DFT results

GGA-PBEsol predicts that Sc4O (Pm-3m) has a N(E) within ~0.4 eV of E_F of 1.368 states/eV per atom.
TPSS gives Al substituting for Ge (next to 3 Ir and 6 Mg) in MgIrGe (P-62m) (1 in 9) a N(E) within ~0.4 eV of E_F of 0.334 states/eV per atom.
GGA-PBEsol predicts that Sr₂ZnAsSb (Cmc2₁) has an E_f of -0.89 eV atom⁻¹.
PET-OMAD-S (machine-learned potential) predicts that a N-for-C substitution (next to 3 Si and 1 W) in WSi₅C₆ (P2) (1-in-12 replacement) has a ΔE_sub of -0.87 eV.
HISS predicts that a Cl-for-S substitution (next to 1 Ti) in Ti₂Sn₃S₆Se₄ (P-1) (1-in-12 replacement) has a N(E) within ~0.4 eV of E_F of 0.075 states/eV per atom.
r²SCAN gives a neutral Rh vacancy (site 3 of 3) in La2Rh4AlGe3 (P-4m2) (30-atom cell) a N(E) within ~0.4 eV of E_F of 0.571 states/eV per atom.
GGA-PBEsol gives the (101) surface of AgTaO3 (P4/mbm) (9.6 Å film) a theoretical energy gap of 2.03 eV.
GGA-PBEsol predicts that the (110) surface plane of Li₂CaGe (lithium calcium germanide) (Fm-3m) (11.6 Å thick layer) (remark: doubtful) has a vacuum work function of 3.03 eV.